First-principles data

With r²SCAN, we obtain for orthorhombic Mg2AgAl (Pmmm) an avg. Bader vol. (Mg) of 6.5 Å^3, an avg. Bader vol. (Ag) of 30.9 Å^3 and an avg. Bader vol. (Al) of 30.2 Å^3.
With r²SCAN, we obtain for orthorhombic CaIn (Cmmm) an avg. Bader vol. (Ca) of 15.8 Å^3 and an avg. Bader vol. (In) of 40.7 Å^3.